Calculated properties

HfZrTiN3 in Imm2 was studied in DFT-PBEsol, where its lattice parameter a equals 3.135 angstrom, its lattice constant b equals 4.440 angstrom, its c-axis lattice parameter equals 9.403 angstrom, its theoretical density equals 9.125 g/cm^3, its average distance from each atom to its closest neighbor equals 2.188 angstrom and its shortest nearest-neighbor distance equals 2.177 angstrom. SnSiO4 in P2 was studied in DFT-PBE, where its lattice parameter a equals 5.230 angstrom, its lattice constant b equals 5.806 angstrom and its c-axis lattice parameter equals 9.795 angstrom. In₃P₂Sb in P2 was studied in DFT-PBEsol, where its lattice parameter a equals 6.071 angstrom, its lattice constant b equals 6.090 angstrom and its c-axis lattice parameter equals 9.591 angstrom. Within DFT-PBE, an O-for-N substitution (next to 3 Hf and 3 Ti) in HfTi₂N₃ in P3̄m1 (1 in every 12 substituted) is found to have a lattice parameter a of 3.097 angstrom, a c-axis lattice parameter of 7.494 angstrom, an average of the 6 shortest interatomic distances from the doping site of 2.271 angstrom and a per-atom volume change ΔV/V0 of 0.289 %. Within DFT-PBE, InGaBi2 in P42/nmc is found to have a lattice parameter a of 4.857 angstrom, a c-axis lattice parameter of 9.868 angstrom, a theoretical density of 8.595 g/cm^3, an average distance from each atom to its closest neighbor of 3.096 angstrom and a shortest nearest-neighbor distance of 3.096 angstrom. γ-nickel orthosilicate was studied in DFT-PBEsol, where its lattice parameter a equals 8.021 angstrom. When Ni2SiO4 (Fd-3m) is measured, a = 8.044 Å (spinel, single crystal, single-crystal X-ray diffraction). A Nb-for-Mo substitution (next to 6 S) in MoSSe in P6̄m2 (1 in every 8 substituted) was studied in r2SCAN+D3(BJ), where its lattice parameter a equals 3.261 angstrom, its c-axis lattice parameter equals 12.51 angstrom, its average of the 6 shortest interatomic distances from the doping site equals 2.451 angstrom and its per-atom volume change ΔV/V0 equals 0.406 %. A N-for-C substitution (site 5 of 6) in TaTi₂Si₃C₆ in P3m1 (4.17% N-doped) was studied in DFT-r2SCAN, where its lattice parameter a equals 3.197 angstrom, its c-axis lattice parameter equals 16.04 angstrom, its average of the 4 shortest interatomic distances from the doping site equals 1.983 angstrom and its per-atom volume change ΔV/V0 equals -0.369 %. Within DFT-r2SCAN, a B-for-Si substitution (site 3 of 3) in Sn₂Si₅Ge₇ in Cm (1 in every 10 substituted) is found to have a lattice parameter a of 6.906 angstrom, a lattice constant b of 28.19 angstrom, a c-axis lattice parameter of 3.940 angstrom, an average of the 4 shortest interatomic distances from the doping site of 2.167 angstrom and a per-atom volume change ΔV/V0 of -3.046 %. Ti substituting for Sc in Sc2InN3 in Immm (1 in 10) was studied in DFT-PBEsol, where its lattice parameter a equals 3.203 angstrom, its lattice constant b equals 4.516 angstrom, its c-axis lattice parameter equals 9.576 angstrom, its average of the 6 shortest interatomic distances from the doping site equals 2.165 angstrom and its per-atom volume change ΔV/V0 equals -1.065 %. FeCoNi in Imm2 was studied in DFT (LDA), where its lattice parameter a equals 2.406 angstrom, its lattice constant b equals 3.481 angstrom, its c-axis lattice parameter equals 7.349 angstrom, its theoretical density equals 9.362 g/cm^3, its average distance from each atom to its closest neighbor equals 2.406 angstrom and its shortest nearest-neighbor distance equals 2.406 angstrom. Within DFT-PBEsol, Ti substituting for Hf in HfTa2NbN4 in P-6m2 (1 in 4) is found to have a lattice parameter a of 2.974 angstrom, a c-axis lattice parameter of 10.99 angstrom, an average of the 6 shortest interatomic distances from the doping site of 2.199 angstrom and a per-atom volume change ΔV/V0 of -1.055 %. Within PBE+D3(BJ), MoReSe4 in Cm is found to have a lattice parameter a of 12.91 angstrom, a lattice constant b of 3.228 angstrom, a c-axis lattice parameter of 5.677 angstrom, a theoretical density of 8.498 g/cm^3, an average distance from each atom to its closest neighbor of 2.510 angstrom and a lattice angle β of the conventional cell of 98.75 deg. Within DFT-PBEsol, In substituting for Si in zinc-blende SiGe in F-43m (3.7% In) is found to have a lattice parameter a of 5.560 angstrom, an average of the 4 shortest interatomic distances from the doping site of 2.546 angstrom and a per-atom volume change ΔV/V0 of 1.063 %. Within DFT-PBEsol, Cd6ZnS7 in P1 is found to have a lattice parameter a of 4.065 angstrom, a lattice constant b of 9.127 angstrom and a c-axis lattice parameter of 9.989 angstrom. A Se-for-P substitution (site 2 of 6) in ordered In₀.₅Ga₀.₅P in Cm (1 in every 18 substituted) was studied in DFT-r2SCAN, where its lattice parameter a equals 13.63 angstrom, its lattice constant b equals 3.993 angstrom, its c-axis lattice parameter equals 11.47 angstrom, its average of the 4 shortest interatomic distances from the doping site equals 2.574 angstrom and its per-atom volume change ΔV/V0 equals 1.234 %.